First-principles data

CoPt5 intermetallic (Cmmm), (010) surface, 5.8 Å film by r2SCAN+rVV10 → net magnetic moment μ 0.58 μB/atom
CrAl7 (Fm-3m), neutral N interstitial, 32-atom cell by GGA-PBEsol → maximum atomic displacement in the host lattice 0.179 angstrom